DFT results

According to PBE, monoclinic TiPt3Si4 in Pm (at 4.5 GPa) has a density of states N(E) averaged over approximately EF ± 0.2 eV of 0.566 states/eV per atom.
According to rev-vdW-DF2, MoPI in P-6m2 has an a of 3.691 Å, a c of 12.39 Å, a crystal density of 5.765 g/cm^3 and a nearest-neighbor distance averaged over all atoms of 2.582 Å.
At the PBEsol level, PtNi3Ge2Si2 in Pm (-1% uniaxial strain along [010]) shows a calculated bandgap of 0.0 eV.
According to PBE, MnP-type NiSi in Pnma has a density of states N(E) averaged over approximately EF ± 0.2 eV of 0.247 states/eV per atom.